Formula & Symmetry & Theory & Remark & Formation energy referenced to the P6/mmm phases of ZrFe$_{3}$B$_{2}$ and ZrOs$_{3}$B$_{2}$ [meV/atom] \\
\hline
Os$_{2}$FeZrB$_{2}$ & Cmmm & PBEsol & doubtful: the cell and its end members may not have kept one structure & -9.403 \\